MGGAC gives SnSi4O9 [C2, monoclinic] a hole conductivity effective mass (directional harmonic mean) of 2.635 m_e.
DFT-PBEsol predicts that a 2D slab of zirconium(IV) sulfide (on the lattice of SnS2) has a hole conductivity effective mass (directional harmonic mean) of 0.246 m_e.
DFT-r2SCAN gives ordered Hg0.25Mg0.75S0.75Te0.25 [P3m1, trigonal] a hole conductivity effective mass (directional harmonic mean) of 0.467 m_e.
r²SCAN+rVV10 gives SnSc2Te4 [I-4m2, tetragonal] (remark: doubtful) a hole conductivity effective mass (directional harmonic mean) of 0.425 m_e.
DFT-r2SCAN gives ordered BaAgBiSe1.5S1.5 [Pm, monoclinic] (remark: doubtful) a hole conductivity effective mass (directional harmonic mean) of 1.455 m_e.
optB88-vdW gives O1-NiO2 [P-3m1] (+1.6% uniaxial strain along [1-100]) (remark: doubtful: it relaxed to a cell whose proportions differ from the given one's by over 8%) a hole conductivity effective mass (directional harmonic mean) of 3.214 m_e, an E_strained − E_unstrained of 2.348 meV per atom and a uniaxial stress (tension positive) of 4.886 GPa.
DFT-PBEsol predicts that CaZrP2O8 [C2/m, monoclinic] (remark: doubtful) has a hole conductivity effective mass (directional harmonic mean) of 3.391 m_e.
DFT (LDA) gives Cs3SF [Pm-3m, cubic] (remark: doubtful) a hole conductivity effective mass (directional harmonic mean) of 0.672 m_e.
AM05 gives PbHg4S5 [I-4m2] a hole conductivity effective mass (directional harmonic mean) of 0.200 m_e.
DFT-PBEsol predicts that Li2HgSiSSe3 [Cm] (remark: doubtful) has a hole conductivity effective mass (directional harmonic mean) of 1.053 m_e.
DFT-r2SCAN gives MgAgCl3 [R-3, rhombohedral] (remark: doubtful) a hole conductivity effective mass (directional harmonic mean) of 2.428 m_e.
DFT-PBEsol gives CdAl4Sb4Se [R3m, rhombohedral] a hole conductivity effective mass (directional harmonic mean) of 0.186 m_e.
DFT (LDA) predicts that ordered Mg0.5Hg0.25Zn0.25S [P3m1, trigonal] has a hole conductivity effective mass (directional harmonic mean) of 0.408 m_e.
DFT-PBEsol predicts that ordered MgZr0.5Ti0.5O3 [R3, rhombohedral] (+1.2% biaxial strain in the (11-20) plane) has a hole conductivity effective mass (directional harmonic mean) of 1.911 m_e, an E_strained − E_unstrained of 2.500 meV per atom and an average in-plane stress (tensile positive) of 3.319 GPa.
optPBE-vdW predicts that aluminium niobate [P21212, orthorhombic] has a hole conductivity effective mass (directional harmonic mean) of 1.596 m_e, a Hill shear modulus of 100.4 GPa, a polycrystalline Young's modulus (Hill) of 258.2 GPa, a ν_H of 0.286 and a speed of sound (longitudinal, polycrystalline) of 8.293 km s⁻¹.
GLLB-SC gives ordered ZnSn0.5Ge0.5N2 [Pmn21, orthorhombic] (+2.25% biaxial strain in the (010) plane) a hole conductivity effective mass (directional harmonic mean) of 0.352 m_e.
vdW-DF2 gives hexabromodisilane [R-3, rhombohedral] (on the lattice of SiI3) a hole conductivity effective mass (directional harmonic mean) of 2.836 m_e, a Hill shear modulus of 1.38 GPa, a polycrystalline Young's modulus (Hill) of 2.52 GPa, an elastic constant C11 of 2.01 GPa and an elastic constant C12 of -0.94 GPa.
SCAN predicts that KBrF2 [R-3m] has a hole conductivity effective mass (directional harmonic mean) of 2.118 m_e.
DFT (LDA) gives C4H4GaI3N2 [P-1] (-1.6% biaxial strain in the (001) plane) (remark: doubtful) a hole conductivity effective mass (directional harmonic mean) of 1.916 m_e.
DFT (LDA) predicts that PbS2O8 [C2/m, monoclinic] (remark: doubtful: it relaxed to a cell whose proportions differ from the given one's by over 8%) has a hole conductivity effective mass (directional harmonic mean) of 2.826 m_e.
optB88-vdW gives PbZnTe2 [R3m, rhombohedral] (-2% biaxial strain in the (0001) plane) a hole conductivity effective mass (directional harmonic mean) of 0.407 m_e.
N12 gives C16H8F6O6S2 [P-1, triclinic] (at 1.5 GPa) (remark: doubtful) a hole conductivity effective mass (directional harmonic mean) of 2.614 m_e.
DFT (LDA) gives HfPt2S6 [P-31m, trigonal] a hole conductivity effective mass (directional harmonic mean) of 0.677 m_e, a Hill shear modulus of 11.12 GPa, a polycrystalline Young's modulus (Hill) of 30.69 GPa, an elastic constant C11 of 117.5 GPa and an elastic constant C12 of 49.52 GPa.
DFT-r2SCAN predicts that MgNbRuAl [F-43m, cubic] (remark: doubtful) has a hole conductivity effective mass (directional harmonic mean) of 0.352 m_e.